Relaxed structures from a DFT study of interstitial Ni at the perfect 60° dislocation in Si (Fd-3m)

They can include metastable forms and reference structures, such as a clean host or a free molecule. Learned potentials proposed many of the starting structures, and made any amorphous part.

The defect in the dipole's cell (NiSi576), relaxed in r2SCAN:
577
Lattice="18.2425 -18.9558 -1.0481 21.6862 18.9558 0.6063 0 0 15.3992" pbc="T T T"
Si 23.826 -0.401 -0.186
Si 25.967 0.443 -0.2
Si 17.627 -2.761 -0.062
Si 19.828 -16.201 0.012
Si 22.112 -15.402 0.023
Si 20.049 -6.721 0.049
Si 22.261 -5.925 0.047
Si 15.477 -3.597 0.006
Si 22.106 -3.559 -0.036
Si 24.314 -2.738 -0.017
Si 15.478 -15.428 0.067
Si 15.639 -13.079 0.134
Si 22.276 -13.033 0.071
Si 24.55 -12.27 0.111
Si 17.844 -12.248 0.088
Si 17.891 -9.889 0.106
Si 24.595 -9.875 0.107
Si 20.102 -9.085 0.081
Si 13.5 -6.831 0.145
Si 26.843 -6.648 0.119
Si 15.642 -5.949 0.086
Si 29.094 -3.303 0.135
Si 11.298 -3.179 0.142
Si 13.541 -9.148 0.175
Si 26.851 -9.074 0.166
Si 29.095 -5.757 0.182
Si 11.343 -9.881 0.342
Si 31.533 -2.628 0.343
Si 10.892 -0.931 0.33
Si 32.235 -0.315 0.43
Si 9.128 -6.144 0.481
Si 38.791 -0.423 0.508
Si 34.506 0.397 0.509
Si 6.914 -6.788 0.603
Si 9.143 -3.858 0.586
Si 34.944 2.731 0.704
Si 4.989 -2.748 0.756
Si 33.031 6.77 0.876
Si 5.433 -0.413 0.968
Si 7.708 0.309 1.037
Si 1.143 0.412 0.972
Si 30.765 3.872 0.993
Si 30.811 6.154 1.016
Si 29.051 0.914 1.147
Si 8.401 2.618 1.132
Si 28.599 9.861 1.142
Si 10.843 3.288 1.34
Si 10.842 5.742 1.295
Si 26.439 6.819 1.337
Si 13.087 9.06 1.312
Si 26.398 9.136 1.308
Si 24.301 13.067 1.348
Si 28.615 3.155 1.353
Si 17.678 5.911 1.431
Si 24.297 5.936 1.395
Si 13.095 6.634 1.358
Si 19.889 6.709 1.43
Si 19.837 9.073 1.399
Si 15.343 9.862 1.371
Si 22.048 9.878 1.376
Si 22.095 12.238 1.393
Si 15.389 12.257 1.367
Si 17.663 13.023 1.409
Si 24.455 15.419 1.416
Si 15.624 2.725 1.494
Si 22.312 2.748 1.54
Si 17.832 3.546 1.514
Si 24.462 3.584 1.473
Si 17.828 15.392 1.456
Si 20.114 16.189 1.473
Si 13.975 -0.458 1.673
Si 20.539 -0.413 1.724
Si 16.114 0.388 1.661
Si 22.716 0.405 1.73
Si 27.187 -0.292 1.751
Si 18.755 -15.4 1.944
Si 18.756 -3.568 1.879
Si 25.543 -3.498 1.94
Si 14.376 -2.808 1.926
Si 20.94 -2.761 1.867
Si 16.517 -16.237 1.97
Si 18.93 -13.039 2.001
Si 21.169 -12.238 1.996
Si 21.22 -9.87 2.005
Si 16.796 -9.097 2.036
Si 23.458 -9.081 2.021
Si 16.738 -6.744 2.011
Si 23.42 -6.7 1.984
Si 18.922 -5.928 1.966
Si 25.654 -5.883 2.02
Si 12.363 -3.906 2.047
Si 27.784 -2.608 1.996
Si 14.578 -12.261 2.067
Si 14.613 -9.924 2.096
Si 27.975 -9.922 2.109
Si 30.229 -6.619 2.132
Si 12.435 -6.189 2.123
Si 32.518 -5.877 2.239
Si 10.237 -9.163 2.306
Si 32.636 -3.489 2.275
Si 34.985 -2.761 2.343
Si 31.175 0.713 2.256
Si 10.23 -6.863 2.367
Si 35.499 -0.43 2.433
Si 8.124 -2.953 2.547
Si 37.769 0.381 2.454
Si 5.865 -5.967 2.553
Si 5.937 -3.64 2.649
Si 33.962 3.613 2.655
Si 10.845 -0.898 2.776
Si 31.763 2.924 2.808
Si 34.059 5.943 2.773
Si 2.187 -0.399 2.897
Si 4.477 0.404 2.936
Si 8.566 -0.671 2.958
Si 4.956 2.741 2.995
Si 29.713 6.837 2.991
Si 29.696 9.138 3.046
Si 7.302 3.464 3.059
Si 7.421 5.856 3.092
Si 27.548 6.052 3.245
Si 9.71 6.598 3.196
Si 11.963 9.902 3.218
Si 25.309 9.936 3.227
Si 12.15 2.623 3.321
Si 14.287 5.876 3.304
Si 16.522 6.691 3.343
Si 23.192 6.728 3.319
Si 16.483 9.07 3.305
Si 23.137 9.083 3.295
Si 18.721 9.86 3.323
Si 18.772 12.228 3.331
Si 25.344 12.262 3.26
Si 21.013 13.029 3.329
Si 25.548 2.796 3.422
Si 14.397 3.493 3.383
Si 21.179 3.559 3.447
Si 27.63 3.728 3.381
Si 21.008 5.917 3.362
Si 21.187 15.39 3.387
Si 23.431 16.219 3.371
Si 12.69 0.305 3.501
Si 18.996 2.748 3.461
Si 17.222 -0.424 3.628
Si 19.385 0.4 3.62
Si 23.923 -0.392 3.678
Si 26.088 0.487 3.676
Si 22.108 -3.555 3.813
Si 17.635 -2.767 3.794
Si 24.323 -2.74 3.835
Si 19.823 -16.198 3.857
Si 15.467 -15.431 3.904
Si 22.105 -15.395 3.869
Si 22.273 -13.029 3.919
Si 17.842 -12.251 3.935
Si 20.102 -9.085 3.929
Si 20.05 -6.72 3.896
Si 15.641 -5.956 3.941
Si 22.263 -5.922 3.895
Si 15.488 -3.602 3.851
Si 11.22 -2.998 3.857
Si 15.632 -13.077 3.972
Si 24.546 -12.267 3.957
Si 17.89 -9.891 3.954
Si 24.593 -9.874 3.955
Si 26.849 -9.076 4.014
Si 13.513 -6.872 4.049
Si 26.839 -6.651 3.968
Si 29.089 -5.763 4.028
Si 29.078 -3.313 3.976
Si 13.545 -9.182 4.054
Si 11.339 -9.905 4.197
Si 31.502 -2.641 4.184
Si 32.057 -0.305 4.196
Si 9.137 -6.097 4.32
Si 34.401 0.408 4.32
Si 9.135 -3.799 4.411
Si 38.803 -0.431 4.365
Si 6.923 -6.756 4.45
Si 34.924 2.733 4.549
Si 5.013 -2.75 4.622
Si 33.018 6.742 4.736
Si 1.131 0.417 4.816
Si 30.805 3.783 4.806
Si 5.533 -0.425 4.859
Si 30.805 6.082 4.871
Si 7.878 0.288 4.976
Si 8.434 2.624 4.993
Si 28.6 9.891 4.995
Si 10.848 5.747 5.149
Si 26.425 6.86 5.136
Si 26.393 9.17 5.131
Si 10.858 3.296 5.199
Si 24.297 5.943 5.242
Si 13.099 6.635 5.209
Si 13.089 9.06 5.163
Si 15.345 9.858 5.221
Si 22.048 9.878 5.228
Si 22.096 12.24 5.247
Si 15.392 12.25 5.217
Si 24.307 13.064 5.211
Si 15.613 2.725 5.341
Si 28.712 2.988 5.324
Si 24.448 3.589 5.337
Si 17.675 5.908 5.283
Si 19.888 6.707 5.284
Si 19.836 9.073 5.251
Si 17.665 13.014 5.259
Si 17.832 15.38 5.308
Si 24.47 15.418 5.282
Si 20.114 16.184 5.322
Si 22.301 2.753 5.388
Si 17.829 3.54 5.365
Si 13.844 -0.503 5.496
Si 16.01 0.376 5.496
Si 22.711 0.41 5.546
Si 20.549 -0.414 5.555
Si 18.76 -3.572 5.732
Si 20.943 -2.762 5.717
Si 27.236 -0.325 5.667
Si 16.511 -16.234 5.81
Si 18.753 -15.403 5.792
Si 21.166 -12.242 5.847
Si 23.415 -6.706 5.834
Si 18.93 -5.93 5.817
Si 12.291 -3.739 5.81
Si 25.537 -3.51 5.793
Si 14.378 -2.812 5.763
Si 18.926 -13.042 5.851
Si 14.595 -12.276 5.922
Si 21.217 -9.873 5.855
Si 16.802 -9.096 5.887
Si 23.456 -9.086 5.872
Si 16.747 -6.741 5.862
Si 12.387 -6.064 5.939
Si 25.65 -5.893 5.873
Si 27.783 -2.642 5.853
Si 14.63 -9.95 5.955
Si 27.975 -9.918 5.958
Si 30.228 -6.615 5.98
Si 10.242 -9.146 6.146
Si 32.518 -5.876 6.082
Si 32.637 -3.488 6.114
Si 10.221 -6.843 6.206
Si 34.983 -2.76 6.184
Si 35.459 -0.423 6.24
Si 31.36 0.654 6.208
Si 37.748 0.384 6.285
Si 5.881 -5.959 6.412
Si 8.185 -2.951 6.42
Si 29.08 0.881 6.38
Si 5.981 -3.628 6.514
Si 33.998 3.621 6.523
Si 34.075 5.947 6.629
Si 2.163 -0.393 6.73
Si 4.435 0.416 6.747
Si 31.814 2.929 6.67
Si 4.951 2.747 6.835
Si 29.712 6.84 6.825
Si 8.768 -0.727 6.916
Si 7.299 3.478 6.899
Si 7.419 5.865 6.937
Si 29.704 9.142 6.885
Si 9.709 6.604 7.044
Si 27.582 3.894 7.142
Si 27.503 6.175 7.062
Si 23.142 9.085 7.146
Si 11.963 9.906 7.068
Si 25.326 9.912 7.089
Si 25.361 12.249 7.117
Si 12.153 2.592 7.18
Si 14.394 3.483 7.237
Si 14.284 5.869 7.157
Si 21.015 5.915 7.214
Si 16.518 6.687 7.194
Si 23.2 6.732 7.171
Si 16.48 9.067 7.157
Si 18.717 9.859 7.175
Si 18.768 12.227 7.185
Si 21.007 13.028 7.181
Si 21.177 15.389 7.239
Si 23.414 16.225 7.214
Si 18.996 2.747 7.312
Si 25.567 2.793 7.259
Si 21.179 3.555 7.302
Si 17.22 -0.419 7.444
Si 12.753 0.278 7.425
Si 23.816 -0.403 7.513
Si 19.397 0.399 7.452
Si 25.954 0.439 7.499
Si 17.627 -2.761 7.637
Si 19.821 -16.201 7.709
Si 22.108 -15.403 7.721
Si 20.049 -6.722 7.749
Si 22.26 -5.926 7.747
Si 15.477 -3.597 7.706
Si 22.105 -3.561 7.664
Si 24.312 -2.74 7.682
Si 15.489 -15.43 7.762
Si 15.64 -13.08 7.831
Si 22.275 -13.034 7.769
Si 24.548 -12.271 7.81
Si 17.845 -12.248 7.787
Si 17.891 -9.89 7.805
Si 24.594 -9.877 7.806
Si 20.102 -9.085 7.78
Si 13.5 -6.833 7.844
Si 26.841 -6.651 7.819
Si 15.642 -5.95 7.786
Si 29.09 -3.308 7.834
Si 11.298 -3.179 7.842
Si 13.542 -9.151 7.874
Si 26.85 -9.076 7.865
Si 29.093 -5.761 7.882
Si 11.343 -9.881 8.042
Si 31.532 -2.651 8.039
Si 10.892 -0.931 8.03
Si 32.222 -0.348 8.111
Si 9.128 -6.143 8.181
Si 38.782 -0.421 8.217
Si 34.493 0.391 8.203
Si 6.914 -6.787 8.306
Si 9.143 -3.857 8.286
Si 34.962 2.721 8.401
Si 4.988 -2.747 8.456
Si 30.804 3.836 8.641
Si 33.03 6.769 8.577
Si 5.433 -0.412 8.668
Si 7.708 0.309 8.738
Si 1.137 0.412 8.675
Si 30.817 6.124 8.715
Si 29.021 0.906 8.815
Si 8.4 2.618 8.832
Si 28.599 9.862 8.846
Si 28.644 3.157 9.048
Si 10.843 3.289 9.04
Si 10.842 5.742 8.994
Si 26.44 6.818 9.04
Si 13.087 9.06 9.012
Si 26.398 9.136 9.01
Si 24.301 13.068 9.049
Si 17.677 5.912 9.131
Si 24.298 5.936 9.096
Si 13.095 6.634 9.058
Si 19.889 6.71 9.131
Si 19.836 9.073 9.1
Si 15.343 9.862 9.071
Si 22.047 9.878 9.076
Si 22.094 12.238 9.094
Si 15.388 12.257 9.068
Si 17.661 13.025 9.112
Si 24.455 15.419 9.118
Si 15.623 2.725 9.194
Si 22.311 2.748 9.242
Si 17.831 3.546 9.214
Si 24.461 3.583 9.176
Si 17.823 15.395 9.165
Si 20.11 16.191 9.176
Si 13.976 -0.458 9.373
Si 20.539 -0.413 9.425
Si 27.17 -0.301 9.447
Si 16.114 0.387 9.361
Si 22.715 0.405 9.432
Si 18.758 -15.396 9.645
Si 18.756 -3.568 9.579
Si 25.542 -3.5 9.64
Si 14.376 -2.809 9.625
Si 20.94 -2.761 9.567
Si 16.52 -16.234 9.671
Si 18.931 -13.036 9.701
Si 21.17 -12.237 9.695
Si 21.221 -9.87 9.705
Si 16.796 -9.099 9.735
Si 23.458 -9.081 9.721
Si 16.738 -6.745 9.711
Si 23.42 -6.701 9.683
Si 18.922 -5.929 9.666
Si 25.653 -5.885 9.72
Si 12.364 -3.907 9.746
Si 27.782 -2.612 9.696
Si 14.577 -12.267 9.765
Si 14.612 -9.929 9.795
Si 27.974 -9.923 9.809
Si 30.227 -6.622 9.832
Si 12.435 -6.19 9.822
Si 32.514 -5.881 9.941
Si 31.128 0.668 9.911
Si 10.237 -9.163 10.004
Si 32.629 -3.493 9.982
Si 34.971 -2.751 10.048
Si 10.23 -6.863 10.066
Si 35.468 -0.412 10.142
Si 8.124 -2.952 10.247
Si 37.748 0.389 10.16
Si 5.865 -5.965 10.253
Si 5.937 -3.638 10.349
Si 33.985 3.6 10.345
Si 10.845 -0.898 10.475
Si 31.781 2.857 10.477
Si 34.057 5.934 10.469
Si 2.185 -0.398 10.598
Si 4.475 0.405 10.636
Si 8.567 -0.67 10.658
Si 4.953 2.742 10.693
Si 29.722 6.821 10.688
Si 29.7 9.126 10.743
Si 7.3 3.464 10.759
Si 7.42 5.855 10.792
Si 27.554 6.046 10.944
Si 9.709 6.597 10.896
Si 11.962 9.901 10.918
Si 25.309 9.935 10.928
Si 12.15 2.624 11.021
Si 14.287 5.876 11.004
Si 16.521 6.691 11.043
Si 23.192 6.728 11.019
Si 16.482 9.072 11.006
Si 23.137 9.082 10.995
Si 18.72 9.86 11.024
Si 18.771 12.229 11.033
Si 25.344 12.261 10.96
Si 21.011 13.03 11.03
Si 25.559 2.797 11.12
Si 14.397 3.493 11.083
Si 21.177 3.558 11.147
Si 27.648 3.721 11.076
Si 21.008 5.917 11.062
Si 21.185 15.391 11.088
Si 23.429 16.22 11.071
Si 12.69 0.305 11.201
Si 18.994 2.748 11.161
Si 17.222 -0.424 11.329
Si 19.385 0.4 11.321
Si 23.927 -0.39 11.38
Si 26.093 0.489 11.38
Si 22.11 -3.553 11.513
Si 17.635 -2.767 11.494
Si 24.325 -2.738 11.535
Si 19.823 -16.197 11.558
Si 15.517 -15.401 11.622
Si 22.105 -15.395 11.57
Si 22.273 -13.029 11.619
Si 17.853 -12.239 11.636
Si 20.106 -9.079 11.629
Si 20.053 -6.716 11.595
Si 15.641 -5.957 11.641
Si 22.265 -5.92 11.595
Si 15.488 -3.602 11.551
Si 11.22 -2.999 11.556
Si 15.644 -13.053 11.676
Si 24.546 -12.267 11.657
Si 17.895 -9.882 11.654
Si 24.593 -9.875 11.655
Si 26.848 -9.077 11.714
Si 13.513 -6.873 11.749
Si 26.837 -6.653 11.668
Si 29.087 -5.766 11.728
Si 29.075 -3.316 11.678
Si 13.545 -9.184 11.753
Si 11.339 -9.905 11.893
Si 31.495 -2.639 11.892
Si 32.032 -0.293 11.868
Si 9.137 -6.098 12.019
Si 34.376 0.427 12.038
Si 6.923 -6.758 12.147
Si 9.136 -3.799 12.111
Si 38.798 -0.427 12.062
Si 34.999 2.76 12.236
Si 5.014 -2.749 12.322
Si 33.021 6.742 12.429
Si 1.128 0.419 12.515
Ni 32.741 2.138 12.535
Si 30.825 3.757 12.501
Si 5.534 -0.424 12.558
Si 30.817 6.06 12.565
Si 7.878 0.288 12.675
Si 8.433 2.624 12.693
Si 28.601 9.889 12.688
Si 10.848 5.747 12.849
Si 26.428 6.856 12.833
Si 26.395 9.167 12.829
Si 10.858 3.296 12.899
Si 24.298 5.943 12.94
Si 13.098 6.636 12.909
Si 13.089 9.061 12.863
Si 15.344 9.86 12.923
Si 22.048 9.878 12.927
Si 22.096 12.239 12.946
Si 15.39 12.253 12.919
Si 24.307 13.064 12.91
Si 15.613 2.724 13.041
Si 28.727 2.976 13.022
Si 24.45 3.588 13.031
Si 17.674 5.908 12.983
Si 19.887 6.707 12.983
Si 19.836 9.072 12.951
Si 17.663 13.019 12.959
Si 17.827 15.385 13.006
Si 24.47 15.418 12.98
Si 20.111 16.187 13.021
Si 22.303 2.753 13.085
Si 17.828 3.54 13.064
Si 13.843 -0.503 13.196
Si 16.01 0.376 13.196
Si 22.715 0.41 13.248
Si 20.552 -0.414 13.256
Si 18.761 -3.571 13.432
Si 20.944 -2.761 13.417
Si 27.254 -0.319 13.37
Si 16.523 -16.235 13.528
Si 18.761 -15.401 13.497
Si 21.168 -12.24 13.547
Si 23.417 -6.704 13.534
Si 18.93 -5.93 13.517
Si 12.291 -3.739 13.509
Si 25.539 -3.507 13.494
Si 14.378 -2.812 13.463
Si 18.929 -13.039 13.553
Si 14.592 -12.275 13.625
Si 21.219 -9.871 13.556
Si 16.801 -9.095 13.587
Si 23.457 -9.085 13.572
Si 16.746 -6.741 13.562
Si 12.387 -6.065 13.638
Si 25.651 -5.89 13.573
Si 27.786 -2.64 13.554
Si 14.628 -9.949 13.656
Si 27.975 -9.917 13.659
Si 30.228 -6.613 13.68
Si 10.242 -9.148 13.844
Si 32.517 -5.868 13.785
Si 32.637 -3.478 13.82
Si 10.222 -6.845 13.905
Si 34.981 -2.751 13.883
Si 35.458 -0.412 13.94
Si 31.376 0.671 13.909
Si 37.746 0.388 13.983
Si 5.882 -5.96 14.108
Si 8.185 -2.952 14.12
Si 29.1 0.886 14.102
Si 5.981 -3.629 14.213
Si 33.984 3.622 14.215
Si 34.07 5.945 14.322
Si 2.165 -0.393 14.426
Si 4.436 0.416 14.446
Si 4.952 2.747 14.535
Si 31.774 2.979 14.464
Si 29.714 6.837 14.513
Si 8.768 -0.728 14.615
Si 7.3 3.479 14.599
Si 7.42 5.866 14.637
Si 29.705 9.14 14.576
Si 9.709 6.604 14.744
Si 27.584 3.89 14.832
Si 27.506 6.172 14.76
Si 23.142 9.085 14.845
Si 11.963 9.907 14.768
Si 25.327 9.911 14.786
Si 25.362 12.248 14.815
Si 12.153 2.592 14.879
Si 14.394 3.483 14.936
Si 14.284 5.869 14.856
Si 21.016 5.915 14.913
Si 16.518 6.687 14.894
Si 23.2 6.731 14.869
Si 16.48 9.067 14.856
Si 18.717 9.858 14.874
Si 18.768 12.227 14.882
Si 21.007 13.027 14.879
Si 21.178 15.388 14.935
Si 23.415 16.225 14.912
Si 18.997 2.747 15.01
Si 25.568 2.794 14.952
Si 21.181 3.555 14.999
Si 17.221 -0.419 15.144
Si 12.752 0.278 15.124
Si 19.397 0.4 15.151
